Simulation summary

## oxygen vacancy with 2 incorporated hydrogen atoms near the interface of amorphous Al2O3 on amorphous SiO2, 0.6 Å into the a-Al2O3 from interface 1
r2SCAN results
remark: one site in one model; a lower structure may be missing; the passivant doesn't stay bonded at the defect; includes a wider rearrangement of the stack; an unsure charge correction; its depth differs with its charge; not checked against measurements
dissociation energy into 2 separate interstitial H atoms 3.6 Å into amorphous SiO2 (positive if bound), Fermi level at the valence band maximum of amorphous Al2O3: -0.37 eV